Relaxed structures from a DFT study of Os on In's site in InP (F-43m)

They can include metastable forms and reference structures, such as a clean host or a free molecule. Learned potentials proposed many of the starting structures, and made any amorphous part.

A periodic cell (In255OsP256, charge +1), relaxed in r2SCAN:
512
Lattice="0 0 23.6269 23.6269 0 0 0 23.6269 0" pbc="T T T"
Os -0.002 -0.001 0.001
In 5.918 0 0
In 11.813 0 0
In 17.708 0 0
In 2.919 2.92 0.023
In 8.863 2.953 0
In 14.763 2.953 0
In 0 5.919 0
In 5.885 5.886 0.002
In 11.813 5.907 0
In 2.953 8.864 0
In 8.852 8.852 -0.001
In 14.775 8.852 0.001
In 20.673 8.864 0
In 0 11.814 0
In 5.906 11.814 0
In 11.813 11.814 0
In 17.72 11.814 0
In 2.953 14.763 0
In 8.852 14.775 0.001
In 14.775 14.775 -0.001
In 20.673 14.763 0
In -0.001 17.709 0
In 11.813 17.72 0
In 17.74 17.741 0.002
In 8.863 20.674 0
In 14.763 20.674 0
In 20.707 20.707 0.022
P 22.31 1.318 1.316
P 1.317 22.311 1.316
P 4.433 1.473 1.473
P 10.338 1.477 1.476
P 16.24 1.477 1.477
P 1.472 4.433 1.473
P 7.38 4.427 1.474
P 13.29 4.43 1.477
P 19.233 4.394 1.471
P 4.426 7.381 1.474
P 10.335 7.382 1.476
P 16.259 7.368 1.473
P 22.15 7.387 1.477
P 1.476 10.338 1.476
P 7.381 10.335 1.476
P 13.294 10.333 1.474
P 19.197 10.337 1.477
P 4.429 13.29 1.477
P 10.332 13.295 1.474
P 16.245 13.292 1.476
P 22.15 13.289 1.477
P 1.476 16.241 1.477
P 13.292 16.245 1.476
P 19.2 16.246 1.474
P 7.367 16.26 1.473
P 4.393 19.234 1.471
P 10.337 19.197 1.477
P 16.246 19.201 1.474
P 22.154 19.194 1.472
P 7.386 22.15 1.477
P 13.289 22.15 1.477
P 19.194 22.154 1.472
In 2.92 0.023 2.92
In 0.023 2.92 2.92
In 17.725 2.947 2.947
In 20.679 5.902 2.947
In 2.947 17.726 2.947
In 5.901 20.68 2.947
In 23.604 20.707 2.919
In 20.707 23.604 2.919
In 8.863 0.001 2.953
In 14.763 0 2.953
In 5.909 2.958 2.957
In 11.813 2.954 2.954
In 2.957 5.91 2.957
In 8.858 5.907 2.952
In 14.771 5.904 2.951
In 0 8.864 2.953
In 5.906 8.859 2.952
In 11.814 8.859 2.952
In 17.723 8.856 2.951
In 2.953 11.814 2.954
In 8.859 11.814 2.952
In 14.768 11.813 2.952
In 20.673 11.813 2.954
In -0.001 14.763 2.953
In 5.903 14.771 2.951
In 11.813 14.768 2.952
In 17.72 14.769 2.952
In 8.855 17.724 2.951
In 14.768 17.72 2.952
In 20.669 17.718 2.957
In 11.813 20.673 2.954
In 17.717 20.67 2.957
P 1.472 1.473 4.433
P 7.38 1.474 4.426
P 13.29 1.477 4.43
P 19.233 1.471 4.393
P 4.429 4.43 4.429
P 10.334 4.429 4.428
P 16.252 4.424 4.424
P 22.156 4.394 4.393
P 1.474 7.381 4.426
P 7.382 7.383 4.429
P 13.293 7.381 4.427
P 19.202 7.375 4.424
P 4.428 10.335 4.428
P 10.337 10.337 4.428
P 16.246 10.334 4.427
P 22.15 10.337 4.43
P 1.476 13.29 4.43
P 7.38 13.293 4.427
P 13.29 13.29 4.428
P 19.198 13.293 4.428
P 10.333 16.247 4.427
P 16.244 16.245 4.429
P 22.152 16.247 4.426
P 4.424 16.253 4.424
P 1.471 19.234 4.393
P 7.374 19.203 4.424
P 13.292 19.199 4.428
P 19.197 19.198 4.429
P 4.393 22.156 4.393
P 10.337 22.151 4.43
P 16.246 22.153 4.426
P 22.154 22.154 4.433
In 0 0 5.918
In 5.886 0.003 5.886
In 11.813 0 5.906
In 17.741 -0.002 5.886
In 20.68 2.947 5.901
In 2.957 2.957 5.909
In 8.858 2.953 5.907
In 14.771 2.951 5.903
In 0.002 5.886 5.886
In 5.908 5.909 5.908
In 11.814 5.905 5.905
In 17.723 5.904 5.904
In 2.952 8.859 5.907
In 8.86 8.861 5.906
In 14.768 8.859 5.905
In 20.676 8.856 5.903
In 0 11.814 5.907
In 5.905 11.815 5.905
In 11.813 11.814 5.906
In 17.722 11.813 5.905
In 2.951 14.772 5.903
In 8.859 14.768 5.905
In 14.766 14.767 5.906
In 20.674 14.769 5.907
In 5.904 17.723 5.904
In 11.812 17.722 5.905
In 17.718 17.719 5.908
In 23.624 17.741 5.886
In 2.947 20.68 5.901
In 8.855 20.676 5.903
In 14.768 20.675 5.907
In 20.67 20.67 5.909
P 4.426 1.474 7.38
P 10.335 1.476 7.382
P 16.259 1.473 7.367
P 22.15 1.477 7.386
P 1.474 4.427 7.381
P 7.382 4.429 7.382
P 13.293 4.427 7.38
P 19.203 4.424 7.374
P 4.429 7.383 7.382
P 10.337 7.382 7.382
P 16.246 7.381 7.38
P 22.154 7.368 7.367
P 1.475 10.335 7.382
P 7.382 10.338 7.382
P 13.291 10.336 7.382
P 19.2 10.334 7.38
P 4.427 13.293 7.38
P 10.336 13.291 7.382
P 16.245 13.29 7.382
P 22.151 13.292 7.382
P 7.38 16.247 7.38
P 13.289 16.245 7.382
P 19.198 16.245 7.382
P 1.472 16.26 7.367
P 4.424 19.203 7.374
P 10.333 19.2 7.38
P 16.244 19.198 7.382
P 22.152 19.201 7.38
P 1.476 22.15 7.386
P 7.367 22.154 7.367
P 13.292 22.152 7.381
P 19.2 22.153 7.38
In 2.953 0 8.864
In 8.852 0 8.852
In 14.775 0.001 8.852
In 20.673 0 8.864
In 0 2.953 8.864
In 5.906 2.953 8.858
In 11.814 2.952 8.859
In 17.723 2.951 8.855
In 2.952 5.907 8.858
In 8.86 5.907 8.86
In 14.768 5.905 8.859
In 20.676 5.903 8.856
In -0.001 8.852 8.852
In 5.906 8.861 8.86
In 11.814 8.86 8.859
In 17.722 8.859 8.859
In 2.952 11.814 8.859
In 8.859 11.814 8.859
In 14.767 11.813 8.859
In 20.675 11.813 8.859
In 0.001 14.775 8.852
In 5.905 14.768 8.859
In 11.813 14.768 8.859
In 17.72 14.767 8.86
In 2.951 17.724 8.855
In 8.859 17.722 8.859
In 14.766 17.721 8.86
In 20.674 17.72 8.858
In -0.001 20.674 8.864
In 5.903 20.676 8.856
In 11.812 20.675 8.859
In 17.72 20.675 8.858
P 1.476 1.477 10.338
P 7.381 1.476 10.335
P 13.294 1.474 10.333
P 19.197 1.477 10.337
P 4.428 4.429 10.334
P 10.337 4.428 10.337
P 16.246 4.427 10.333
P 22.15 4.43 10.337
P 1.475 7.382 10.335
P 7.382 7.382 10.337
P 13.291 7.382 10.336
P 19.2 7.38 10.333
P 4.428 10.337 10.337
P 10.336 10.337 10.336
P 16.245 10.336 10.336
P 22.152 10.333 10.332
P 1.474 13.295 10.333
P 7.382 13.291 10.336
P 13.29 13.291 10.336
P 19.199 13.29 10.337
P 4.427 16.247 10.333
P 10.336 16.245 10.336
P 16.245 16.245 10.337
P 22.151 16.245 10.335
P 1.476 19.197 10.337
P 7.38 19.2 10.333
P 13.29 19.199 10.336
P 19.198 19.199 10.334
P 4.429 22.151 10.337
P 10.332 22.153 10.332
P 16.245 22.151 10.335
P 22.15 22.15 10.338
In 0 0 11.813
In 5.906 0 11.813
In 11.813 0 11.813
In 17.72 0 11.813
In 2.953 2.954 11.814
In 8.859 2.952 11.814
In 14.767 2.952 11.813
In 20.673 2.954 11.813
In 0 5.907 11.813
In 5.905 5.905 11.814
In 11.813 5.907 11.813
In 17.722 5.905 11.812
In 2.952 8.859 11.814
In 8.859 8.86 11.814
In 14.767 8.86 11.813
In 20.675 8.859 11.813
In 0 11.814 11.813
In 5.906 11.814 11.813
In 11.813 11.814 11.813
In 17.72 11.814 11.813
In 2.952 14.768 11.813
In 8.859 14.768 11.813
In 14.767 14.768 11.814
In 20.675 14.768 11.814
In 0 17.72 11.813
In 5.905 17.722 11.812
In 11.813 17.721 11.813
In 17.722 17.722 11.814
In 2.954 20.673 11.813
In 8.859 20.675 11.813
In 14.767 20.675 11.814
In 20.673 20.673 11.813
P 4.429 1.477 13.29
P 10.332 1.475 13.294
P 16.245 1.476 13.292
P 22.15 1.477 13.289
P 1.476 4.43 13.29
P 7.38 4.427 13.293
P 13.29 4.428 13.29
P 19.198 4.429 13.293
P 4.427 7.381 13.293
P 10.336 7.382 13.291
P 16.245 7.382 13.289
P 22.151 7.382 13.292
P 1.474 10.333 13.294
P 7.382 10.336 13.291
P 13.29 10.337 13.29
P 19.199 10.337 13.29
P 4.428 13.29 13.29
P 10.336 13.291 13.29
P 16.245 13.291 13.291
P 22.152 13.295 13.294
P 1.475 16.245 13.292
P 7.382 16.245 13.289
P 13.291 16.245 13.291
P 19.2 16.247 13.293
P 4.428 19.199 13.293
P 10.336 19.199 13.29
P 16.246 19.2 13.293
P 22.15 19.197 13.29
P 1.476 22.15 13.289
P 7.382 22.152 13.292
P 13.294 22.153 13.294
P 19.197 22.15 13.29
In 2.953 0 14.763
In 8.852 0.001 14.775
In 14.775 -0.001 14.775
In 20.673 0 14.763
In -0.001 2.953 14.763
In 5.903 2.951 14.771
In 11.812 2.952 14.768
In 17.72 2.953 14.768
In 2.951 5.904 14.771
In 8.859 5.905 14.768
In 14.766 5.907 14.766
In 20.674 5.907 14.768
In 0.001 8.852 14.775
In 5.905 8.859 14.768
In 11.813 8.86 14.767
In 17.72 8.861 14.766
In 2.952 11.813 14.768
In 8.859 11.813 14.767
In 14.767 11.814 14.767
In 20.675 11.814 14.768
In -0.001 14.775 14.775
In 5.906 14.767 14.766
In 11.813 14.768 14.767
In 17.721 14.768 14.768
In 2.952 17.72 14.768
In 8.86 17.721 14.766
In 14.768 17.722 14.768
In 20.675 17.724 14.771
In 0 20.674 14.763
In 5.907 20.675 14.768
In 11.814 20.675 14.768
In 17.723 20.676 14.771
P 1.476 1.477 16.24
P 13.291 1.476 16.245
P 19.2 1.474 16.246
P 10.333 4.427 16.247
P 16.244 4.429 16.244
P 22.152 4.427 16.246
P 7.38 7.381 16.246
P 13.289 7.382 16.245
P 19.198 7.383 16.244
P 4.427 10.334 16.247
P 10.335 10.336 16.245
P 16.245 10.337 16.245
P 22.151 10.335 16.245
P 1.475 13.292 16.245
P 7.382 13.29 16.245
P 13.291 13.291 16.245
P 19.2 13.293 16.246
P 4.429 16.245 16.244
P 10.337 16.245 16.245
P 16.246 16.246 16.246
P 1.474 19.201 16.246
P 7.382 19.198 16.244
P 13.293 19.2 16.246
P 4.426 22.153 16.246
P 10.335 22.152 16.245
P 22.15 22.15 16.24
P 7.367 1.473 16.259
P 4.424 4.424 16.252
P 1.473 7.368 16.259
P 22.153 16.26 16.259
P 19.202 19.203 16.252
P 16.259 22.154 16.259
In 0 0 17.708
In 5.886 -0.002 17.741
In 11.813 0 17.72
In 17.74 0.003 17.74
In 2.947 2.947 17.725
In 8.855 2.951 17.723
In 14.768 2.953 17.72
In 20.669 2.958 17.717
In 5.904 5.904 17.723
In 11.812 5.905 17.722
In 17.718 5.909 17.718
In 23.624 5.886 17.741
In 2.951 8.856 17.723
In 8.859 8.859 17.722
In 14.766 8.861 17.72
In 20.674 8.859 17.72
In 0 11.814 17.72
In 5.905 11.813 17.722
In 11.813 11.814 17.721
In 17.722 11.814 17.722
In 2.952 14.768 17.72
In 8.86 14.766 17.72
In 14.768 14.768 17.722
In 20.675 14.771 17.723
In 0.002 17.741 17.74
In 5.908 17.719 17.718
In 11.814 17.722 17.722
In 17.722 17.723 17.722
In 2.957 20.67 17.717
In 8.858 20.675 17.72
In 14.771 20.676 17.723
In 20.679 20.68 17.725
P 4.393 1.471 19.234
P 10.337 1.477 19.197
P 16.246 1.474 19.2
P 22.154 1.473 19.193
P 1.47 4.393 19.234
P 7.374 4.424 19.203
P 13.292 4.429 19.198
P 19.197 4.43 19.197
P 4.424 7.375 19.203
P 10.333 7.38 19.2
P 16.244 7.383 19.198
P 22.153 7.381 19.2
P 1.476 10.337 19.197
P 7.38 10.334 19.2
P 13.29 10.337 19.199
P 19.198 10.334 19.198
P 4.428 13.293 19.198
P 10.336 13.29 19.199
P 16.246 13.293 19.2
P 22.15 13.29 19.197
P 1.474 16.246 19.2
P 7.382 16.245 19.198
P 13.293 16.247 19.2
P 19.202 16.253 19.202
P 4.429 19.198 19.197
P 10.334 19.199 19.198
P 16.252 19.203 19.202
P 22.155 19.233 19.233
P 1.472 22.154 19.193
P 7.38 22.153 19.2
P 13.29 22.15 19.197
P 19.233 22.156 19.233
In 8.863 0 20.674
In 14.763 0 20.674
In 20.706 0.023 20.706
In 5.901 2.947 20.68
In 23.603 2.92 20.707
In 11.813 2.954 20.673
In 17.717 2.957 20.67
In 2.947 5.901 20.68
In 8.855 5.904 20.676
In 14.768 5.907 20.674
In 20.669 5.91 20.669
In -0.001 8.864 20.674
In 5.903 8.856 20.676
In 11.812 8.859 20.675
In 17.72 8.859 20.674
In 2.954 11.813 20.673
In 8.859 11.813 20.675
In 14.767 11.814 20.675
In 20.673 11.814 20.673
In 0 14.763 20.673
In 5.906 14.768 20.674
In 11.814 14.768 20.675
In 17.723 14.771 20.676
In 2.957 17.718 20.669
In 8.858 17.72 20.674
In 14.771 17.724 20.676
In 20.679 17.725 20.679
In 0.023 20.707 20.706
In 5.909 20.67 20.669
In 11.813 20.673 20.673
In 17.725 20.68 20.679
In 2.919 23.603 20.707
P 7.386 1.477 22.15
P 13.289 1.477 22.15
P 1.476 7.387 22.15
P 22.15 10.338 22.15
P 1.476 13.289 22.15
P 22.15 16.241 22.15
P 16.24 22.15 22.15
P 19.193 1.473 22.154
P 4.393 4.393 22.156
P 10.337 4.43 22.15
P 16.246 4.427 22.153
P 22.154 4.433 22.154
P 7.367 7.368 22.154
P 13.292 7.382 22.151
P 19.2 7.381 22.153
P 4.429 10.337 22.15
P 10.332 10.333 22.153
P 16.245 10.335 22.151
P 7.381 13.292 22.151
P 13.294 13.294 22.153
P 19.197 13.29 22.15
P 4.426 16.246 22.153
P 10.335 16.245 22.151
P 16.259 16.26 22.154
P 1.472 19.194 22.154
P 7.38 19.201 22.153
P 13.29 19.197 22.15
P 19.233 19.234 22.156
P 4.433 22.154 22.154
P 10.338 22.15 22.15
P 1.315 1.315 22.311
P 22.31 22.311 22.309
In 20.706 2.92 23.603
In 17.74 5.886 23.625
In 5.886 17.741 23.624
In 2.92 20.707 23.603

A periodic cell (In255OsP256, net moment 1 μB), relaxed in r2SCAN:
512
Lattice="0 0 23.6269 23.6269 0 0 0 23.6269 0" pbc="T T T"
In 11.813 0 0
In 14.768 2.95 0.002
In 8.86 2.954 -0.001
In 11.814 5.906 0
In 17.75 5.876 0.001
In 14.778 8.849 0.002
In 2.953 8.861 -0.001
In 8.857 8.858 -0.001
In 20.676 8.858 0
In -0.001 11.814 0
In 5.905 11.815 0
In 11.814 11.815 0.001
In 17.721 11.812 0.001
In 2.949 14.768 0.002
In 8.848 14.778 0.002
In 14.771 14.772 0
In 20.672 14.767 0.002
In 11.812 17.722 0.001
In 17.733 17.734 0.003
In 23.62 17.723 0.006
In 5.875 17.75 0.001
In 8.857 20.677 0
In 14.766 20.673 0.002
In 20.707 20.707 0.012
In 17.723 23.621 0.006
P 22.306 1.263 1.321
P 1.261 22.303 1.323
P 4.419 1.477 1.465
P 10.335 1.477 1.476
P 16.244 1.474 1.477
P 1.476 4.422 1.465
P 7.379 4.427 1.474
P 13.291 4.428 1.476
P 19.243 4.38 1.466
P 4.427 7.38 1.474
P 10.335 7.381 1.476
P 16.263 7.363 1.471
P 22.152 7.38 1.474
P 1.476 10.336 1.476
P 7.381 10.336 1.476
P 13.294 10.331 1.474
P 19.198 10.334 1.476
P 4.428 13.291 1.476
P 10.33 13.295 1.474
P 16.242 13.289 1.476
P 22.149 13.289 1.477
P 1.473 16.244 1.478
P 13.288 16.243 1.476
P 19.195 16.242 1.478
P 7.363 16.263 1.471
P 4.38 19.243 1.466
P 10.334 19.199 1.476
P 16.241 19.196 1.478
P 22.143 19.191 1.483
P 13.289 22.15 1.477
P 19.192 22.144 1.483
P 7.379 22.153 1.474
In 2.886 0.004 2.887
In 0.005 2.887 2.886
In 17.731 2.944 2.95
In 5.897 2.95 2.947
In 2.95 5.899 2.947
In 20.682 5.89 2.945
In 5.89 20.682 2.945
In 23.615 20.706 2.921
In 20.708 23.615 2.918
In 8.857 0 2.95
In 14.767 -0.001 2.954
In 11.813 2.952 2.953
In 8.857 5.904 2.951
In 14.772 5.902 2.95
In -0.001 8.858 2.95
In 5.904 8.857 2.951
In 11.814 8.858 2.952
In 17.725 8.852 2.95
In 2.952 11.813 2.953
In 8.857 11.814 2.952
In 14.767 11.81 2.953
In 20.673 11.812 2.954
In -0.002 14.767 2.954
In 5.902 14.773 2.951
In 11.809 14.768 2.953
In 17.718 14.765 2.954
In 2.943 17.73 2.95
In 8.851 17.726 2.951
In 14.765 17.719 2.954
In 20.668 17.717 2.958
In 11.812 20.674 2.953
In 17.717 20.669 2.958
P 1.469 1.469 4.425
P 7.375 1.475 4.423
P 13.289 1.476 4.429
P 19.22 1.465 4.407
P 4.427 4.427 4.427
P 10.333 4.428 4.428
P 16.252 4.424 4.423
P 22.161 4.38 4.384
P 1.474 7.376 4.423
P 7.381 7.382 4.428
P 13.293 7.379 4.426
P 19.205 7.37 4.422
P 4.427 10.334 4.428
P 10.336 10.336 4.427
P 16.246 10.331 4.426
P 22.15 10.334 4.428
P 1.475 13.29 4.43
P 7.379 13.293 4.426
P 13.288 13.289 4.428
P 19.196 13.289 4.43
P 10.33 16.247 4.427
P 16.241 16.242 4.431
P 22.148 16.242 4.432
P 4.424 16.252 4.424
P 1.465 19.219 4.409
P 7.37 19.205 4.422
P 13.288 19.197 4.43
P 19.192 19.193 4.434
P 16.241 22.149 4.432
P 22.143 22.144 4.435
P 4.38 22.161 4.384
P 10.334 22.151 4.428
In 5.875 -0.001 5.877
In 11.812 -0.001 5.905
In 2.948 2.949 5.898
In 20.677 2.944 5.896
In 8.854 2.95 5.903
In 14.772 2.95 5.903
In -0.002 5.876 5.877
In 5.904 5.905 5.904
In 11.814 5.903 5.904
In 17.724 5.902 5.903
In 2.949 8.855 5.903
In 8.859 8.859 5.904
In 14.768 8.857 5.905
In 20.676 8.852 5.901
In -0.001 11.812 5.905
In 5.903 11.814 5.904
In 11.812 11.813 5.906
In 17.721 11.809 5.905
In 2.95 14.772 5.903
In 8.856 14.768 5.905
In 14.764 14.765 5.907
In 20.672 14.765 5.909
In 5.901 17.724 5.903
In 11.809 17.722 5.905
In 17.716 17.717 5.91
In 23.624 17.733 5.894
In 2.943 20.677 5.897
In 8.851 20.677 5.901
In 14.765 20.673 5.909
In 20.669 20.669 5.91
In 17.733 23.624 5.893
In 23.62 23.621 5.904
P 4.423 1.474 7.377
P 10.333 1.476 7.38
P 16.252 1.473 7.374
P 22.149 1.474 7.383
P 1.473 4.423 7.377
P 7.381 4.429 7.381
P 13.292 4.427 7.379
P 19.203 4.424 7.375
P 4.428 7.381 7.381
P 10.337 7.382 7.38
P 16.246 7.379 7.38
P 22.156 7.363 7.364
P 1.475 10.334 7.38
P 7.381 10.338 7.38
P 13.291 10.335 7.381
P 19.2 10.331 7.38
P 4.426 13.293 7.38
P 10.335 13.291 7.381
P 16.244 13.288 7.383
P 22.15 13.289 7.384
P 7.379 16.247 7.38
P 13.287 16.244 7.383
P 19.195 16.242 7.386
P 1.472 16.252 7.375
P 4.424 19.204 7.375
P 10.33 19.201 7.38
P 16.241 19.196 7.386
P 22.148 19.195 7.385
P 1.473 22.15 7.383
P 19.195 22.149 7.385
P 7.363 22.156 7.364
P 13.288 22.151 7.384
In 8.848 -0.002 8.849
In 23.625 8.849 8.849
In 2.949 -0.001 8.859
In 14.771 0 8.855
In 20.673 -0.001 8.86
In -0.002 2.95 8.859
In 5.903 2.95 8.855
In 11.813 2.951 8.857
In 17.724 2.95 8.855
In 2.949 5.904 8.854
In 8.859 5.905 8.857
In 14.768 5.904 8.858
In 20.676 5.902 8.854
In 5.905 8.86 8.857
In 11.813 8.859 8.858
In 17.722 8.857 8.859
In 2.95 11.814 8.857
In 8.858 11.814 8.859
In 14.766 11.812 8.86
In 20.674 11.81 8.86
In -0.001 14.771 8.856
In 5.903 14.769 8.858
In 11.811 14.767 8.86
In 17.719 14.765 8.862
In 2.95 17.724 8.855
In 8.856 17.722 8.859
In 14.764 17.72 8.862
In 20.672 17.719 8.862
In -0.002 20.673 8.86
In 5.902 20.677 8.854
In 11.809 20.675 8.86
In 17.718 20.673 8.862
P 1.476 1.476 10.337
P 7.38 1.476 10.333
P 13.292 1.475 10.334
P 19.197 1.476 10.337
P 4.428 4.428 10.332
P 10.337 4.429 10.334
P 16.247 4.427 10.334
P 22.15 4.428 10.336
P 1.475 7.381 10.333
P 7.383 7.383 10.334
P 13.292 7.382 10.335
P 19.2 7.379 10.334
P 4.429 10.338 10.334
P 10.337 10.337 10.335
P 16.245 10.335 10.336
P 22.153 10.331 10.332
P 1.475 13.293 10.335
P 7.382 13.292 10.335
P 13.29 13.291 10.336
P 19.198 13.289 10.338
P 4.426 16.248 10.334
P 10.335 16.246 10.336
P 16.244 16.244 10.339
P 22.15 16.243 10.339
P 1.475 19.198 10.337
P 7.379 19.201 10.334
P 13.288 19.199 10.338
P 19.196 19.197 10.338
P 22.149 22.15 10.338
P 4.428 22.151 10.336
P 10.33 22.153 10.332
P 16.242 22.151 10.338
In -0.001 0 11.814
In 5.905 0 11.813
In 11.814 -0.001 11.813
In 17.721 -0.001 11.815
In 2.953 2.953 11.812
In 8.86 2.952 11.811
In 14.769 2.951 11.813
In 20.674 2.952 11.814
In -0.001 5.906 11.812
In 5.905 5.906 11.81
In 11.814 5.906 11.812
In 17.723 5.904 11.813
In 2.951 8.861 11.81
In 8.86 8.86 11.812
In 14.768 8.859 11.813
In 20.675 8.858 11.813
In -0.002 11.814 11.813
In 5.905 11.815 11.812
In 11.813 11.814 11.813
In 17.721 11.813 11.815
In 2.95 14.77 11.813
In 8.858 14.769 11.813
In 14.766 14.767 11.815
In 20.674 14.768 11.817
In -0.001 17.722 11.815
In 5.903 17.724 11.813
In 11.812 17.721 11.815
In 17.721 17.722 11.818
In 2.952 20.674 11.814
In 8.857 20.676 11.813
In 14.767 20.675 11.817
In 20.673 20.674 11.815
P 4.43 1.478 13.289
P 10.336 1.476 13.291
P 16.246 1.476 13.294
P 22.151 1.477 13.291
P 1.477 4.431 13.289
P 7.384 4.43 13.288
P 13.292 4.429 13.289
P 19.198 4.428 13.293
P 4.429 7.385 13.287
P 10.338 7.384 13.288
P 16.246 7.382 13.289
P 22.151 7.382 13.291
P 1.475 10.337 13.29
P 7.383 10.339 13.288
P 13.292 10.337 13.29
P 19.199 10.336 13.291
P 4.428 13.293 13.289
P 10.337 13.292 13.29
P 16.245 13.291 13.292
P 22.153 13.295 13.296
P 1.475 16.247 13.294
P 7.381 16.247 13.29
P 13.29 16.246 13.292
P 19.2 16.247 13.296
P 4.427 19.199 13.293
P 10.336 19.2 13.291
P 16.246 19.201 13.296
P 22.15 19.199 13.293
P 1.476 22.151 13.291
P 7.381 22.151 13.292
P 13.294 22.153 13.296
P 19.198 22.151 13.293
In 2.953 0.002 14.767
In 8.857 0.001 14.77
In 14.778 -0.002 14.778
In 20.676 0 14.769
In 0.001 2.954 14.767
In 5.907 2.954 14.766
In 11.816 2.952 14.766
In 17.723 2.95 14.772
In 2.953 5.908 14.766
In 8.861 5.907 14.765
In 14.769 5.906 14.767
In 20.675 5.904 14.77
In 0 8.858 14.769
In 5.906 8.862 14.765
In 11.815 8.86 14.767
In 17.722 8.859 14.768
In 2.951 11.817 14.766
In 8.86 11.815 14.767
In 14.768 11.814 14.768
In 20.675 11.814 14.769
In 5.905 14.77 14.767
In 11.813 14.769 14.768
In 17.721 14.768 14.77
In 23.625 14.778 14.778
In 2.949 17.724 14.773
In 8.859 17.723 14.768
In 14.768 17.722 14.77
In 20.676 17.726 14.775
In -0.001 20.677 14.769
In 5.903 20.676 14.77
In 11.813 20.676 14.769
In 17.725 20.677 14.775
P 1.478 1.479 16.243
P 7.378 1.477 16.248
P 13.293 1.476 16.246
P 4.432 4.433 16.241
P 10.339 4.43 16.243
P 16.246 4.429 16.246
P 22.152 4.427 16.248
P 1.476 7.38 16.247
P 7.385 7.386 16.241
P 13.292 7.383 16.244
P 19.198 7.382 16.245
P 4.429 10.34 16.242
P 10.338 10.339 16.243
P 16.246 10.338 16.245
P 22.151 10.336 16.245
P 1.475 13.294 16.246
P 7.383 13.293 16.244
P 13.292 13.292 16.245
P 19.2 13.293 16.248
P 4.428 16.246 16.246
P 10.337 16.247 16.245
P 16.246 16.247 16.248
P 7.381 19.199 16.245
P 13.292 19.201 16.248
P 4.426 22.153 16.248
P 10.335 22.151 16.246
P 22.152 22.153 16.248
P 19.203 1.475 16.251
P 22.155 16.263 16.264
P 1.474 19.204 16.252
P 19.205 19.205 16.257
P 16.263 22.156 16.264
In 0.003 0.004 17.722
In 5.898 0.003 17.729
In 11.814 0 17.722
In 2.956 2.957 17.718
In 8.861 2.954 17.719
In 14.772 2.95 17.723
In 20.679 2.951 17.729
In 0.002 5.9 17.727
In 5.908 5.909 17.718
In 11.816 5.906 17.721
In 17.723 5.905 17.722
In 2.953 8.862 17.719
In 8.861 8.862 17.72
In 14.769 8.86 17.722
In 20.675 8.858 17.723
In -0.001 11.815 17.721
In 5.905 11.817 17.721
In 11.814 11.815 17.721
In 17.723 11.814 17.724
In 2.949 14.773 17.723
In 8.859 14.77 17.722
In 14.768 14.769 17.723
In 20.676 14.773 17.725
In 5.904 17.724 17.723
In 11.813 17.724 17.724
In 17.723 17.724 17.725
In 2.949 20.68 17.729
In 8.856 20.676 17.723
In 14.772 20.677 17.725
In 20.681 20.682 17.737
In 17.75 -0.001 17.751
In -0.002 17.751 17.751
P 4.419 1.483 19.208
P 10.337 1.478 19.197
P 16.249 1.474 19.204
P 22.162 1.477 19.207
P 1.482 4.422 19.206
P 7.385 4.432 19.195
P 13.294 4.428 19.199
P 19.2 4.427 19.2
P 4.432 7.386 19.194
P 10.339 7.385 19.197
P 16.246 7.381 19.199
P 22.152 7.38 19.2
P 1.477 10.338 19.196
P 7.384 10.34 19.197
P 13.292 10.338 19.198
P 19.198 10.334 19.2
P 4.428 13.295 19.199
P 10.337 13.293 19.198
P 16.247 13.293 19.2
P 22.15 13.291 19.199
P 1.473 16.25 19.204
P 7.381 16.246 19.199
P 13.292 16.248 19.2
P 19.203 16.252 19.203
P 4.426 19.201 19.2
P 10.333 19.199 19.2
P 16.251 19.204 19.203
P 22.16 19.243 19.247
P 1.475 22.162 19.207
P 7.378 22.153 19.2
P 13.29 22.151 19.199
P 19.243 22.161 19.247
In 2.933 0.015 20.693
In 8.86 0.002 20.674
In 14.768 -0.001 20.677
In 20.74 0.005 20.74
In 0.014 2.937 20.691
In 17.729 2.949 20.678
In 5.908 2.957 20.671
In 11.814 2.953 20.674
In 2.956 5.91 20.671
In 8.861 5.908 20.673
In 14.772 5.904 20.677
In 20.679 5.899 20.676
In 0.001 8.861 20.673
In 5.907 8.862 20.673
In 11.816 8.861 20.675
In 17.723 8.855 20.677
In 2.953 11.815 20.674
In 8.86 11.817 20.675
In 14.769 11.814 20.676
In 20.673 11.813 20.675
In -0.002 14.768 20.677
In 5.903 14.773 20.677
In 11.813 14.77 20.676
In 17.723 14.772 20.677
In 2.948 17.729 20.678
In 8.854 17.724 20.677
In 14.771 17.724 20.677
In 20.676 17.731 20.683
In 0.004 20.739 20.74
In 5.897 20.68 20.677
In 11.813 20.674 20.675
In 17.73 20.677 20.683
P 7.383 1.479 22.148
P 4.42 4.421 22.144
P 10.337 4.431 22.15
P 1.478 7.384 22.148
P 4.43 10.338 22.15
P 1.376 1.382 22.249
P 13.29 1.476 22.151
P 19.202 1.469 22.157
P 16.249 4.423 22.153
P 22.161 4.422 22.15
P 7.379 7.38 22.15
P 13.293 7.381 22.151
P 19.203 7.376 22.152
P 10.336 10.337 22.151
P 16.246 10.334 22.151
P 22.151 10.336 22.15
P 1.476 13.29 22.151
P 7.381 13.294 22.151
P 13.292 13.293 22.152
P 19.197 13.29 22.151
P 4.423 16.25 22.153
P 10.333 16.247 22.151
P 22.149 16.244 22.153
P 16.252 16.252 22.154
P 1.469 19.201 22.158
P 7.375 19.204 22.152
P 13.289 19.198 22.151
P 19.219 19.219 22.161
P 16.244 22.15 22.153
P 4.419 22.162 22.151
P 10.335 22.151 22.15
P 22.305 22.304 22.365
Os 0.042 0.04 23.585
In 5.904 0.004 23.624
In 2.934 2.936 23.612
In 20.74 2.887 23.621
In 0.003 5.906 23.623
In 5.899 5.899 23.624
In 2.886 20.739 23.622
